Ga vacancy near the interface of Al2O3 on GaN(0001), 4.2 Å into the GaN from interface 2, the N face, (000-1), of GaN against Al2O3, at a site bonded to 4 N, Fermi level at the VBM of GaN, against α-Ga / r2SCAN (remark: one site in one model; the defect moves or rebonds away from this site; not converged with the cell's size; an unsure charge correction; not checked against measurements) / E^f (q = +4) 6.83 eV
AlClF on Al-terminated γ-TiAl(110) / r2SCAN+rVV10//rev-vdW-DF2 (remark: the same calculation in rev-vdW-DF2 missed its lab check; the slab's lower magnetic state isn't used) / formation energy relative to Al(s), HCl(g), HF(g) and H2(g) -4.00 eV
Ru(0001) with adsorbed BC / rev-vdW-DF2 (remark: this method missed its lab check) / formation energy w.r.t. BH3(g) + CH4(g) + H2(g) 0.05 eV
substitutional F on the O site in amorphous In-Ga-O (In:Ga = 1:1), at an O site originally bonded to Ga at 1.83 Å, In at 2.09 Å, In at 2.10 Å, Fermi level at the conduction band minimum, against ½F2 and ½O2 / HISS (remark: a learned potential made the glass; not checked against measurements; one site in one model; the ion has left its site, so it's more like an interstitial near a neutral vacancy) / defect formation energy E^f[X^q] for q = -1 0.58 eV
N on O's site in amorphous In-Ga-Zn oxide (In:Ga:Zn = 3:1:2), mean over sites, Fermi level at the conduction band minimum, against ½N2 and ½O2 / HSE06 (remark: a learned potential made the glass; not checked against measurements, and a related check on crystals missed; a single hole may be bound too weakly) / defect formation energy E^f[X^q] for q = 0 4.69 eV
adsorbed CH2C(CH2)NH2 on Si-terminated NiSi2(111) / rev-vdW-DF2 (remark: this method missed its lab check) / formation energy w.r.t. CH4(g) + NH3(g) + H2(g) 2.12 eV
H* on EtCp-precovered Ir(111) (2.5 EtCp/nm²), 1.61 nm² cell / rev-vdW-DF2 (remark: this method missed its lab check on clean surfaces) / E_f [reference species: H2(g)] -0.43 eV
CF3C(O)O adsorbed on Rh(211) / r2SCAN+rVV10//rev-vdW-DF2 (remark: the same calculation in rev-vdW-DF2 missed its lab check; the slab's lower magnetic state isn't used) / formation energy ΔEf with respect to gaseous H2O, CH4, HF and H2 3.45 eV